Calculated properties

r2SCAN gives O3 P2 (P2_1, #4) an ε_elec from r2SCAN of 3.90.